DFT results

Calculations on NpCsO₄ in No. 123 with r²SCAN yield a formation enthalpy of -2.61 eV atom⁻¹.
Calculations on Bi₂AgF₈ in No. 12 with r²SCAN yield a formation enthalpy of -2.21 eV atom⁻¹.
Calculations on C₁₄H₁₄O₃ in No. 4 with r2SCAN+rVV10 yield a formation enthalpy of -0.23 eV atom⁻¹.
Calculations on Al₄IrY in No. 63 with r²SCAN yield a formation enthalpy of -0.73 eV atom⁻¹.
Calculations on Mn₆O₅F₇ in No. 1 with r2SCAN+U yield a formation enthalpy of -2.44 eV atom⁻¹.
Calculations on Y2Au12Si7 in P-3 with r²SCAN yield a formation enthalpy of -0.22 eV atom⁻¹.
Calculations on Ti₃PdNa₄S₈ in No. 6 with r²SCAN yield a formation enthalpy of -1.37 eV atom⁻¹.
With r²SCAN, we obtain for Zn₂Ir₂RuMgY₃ in No. 38 a formation enthalpy of -0.59 eV atom⁻¹.
With r²SCAN, we obtain for Ga₅ZnO₈ in No. 216 a formation enthalpy of -1.90 eV atom⁻¹.
Calculations on Rb2Be2Si6O15 in Cmc21 with r²SCAN yield a formation enthalpy of -2.94 eV atom⁻¹.
With r²SCAN, we obtain for SnAu₂Ag₄ in No. 12 a formation enthalpy of 0.01 eV atom⁻¹.
With r²SCAN, we obtain for Al₆MoHf in No. 123 a formation enthalpy of -0.38 eV atom⁻¹.
With r2SCAN+rVV10, we obtain for Sn₄SbTeSe₂ in No. 10 a formation enthalpy of -0.25 eV atom⁻¹.
With r2SCAN+U, we obtain for PuAcRb₂O₆ in No. 225 a formation enthalpy of -2.66 eV atom⁻¹.
With r²SCAN, we obtain for Co₃Lu₂Si₅ in No. 15 a formation enthalpy of -0.70 eV atom⁻¹.
With r2SCAN+rVV10, we obtain for BiIn3Te4 in I4/mmm a formation enthalpy of -0.32 eV atom⁻¹.